Computed values

Crystal; Symmetry; Functional; net magnetization [μB per atom]
Sr2Ga2S5; #61; r²SCAN+rVV10; 0.00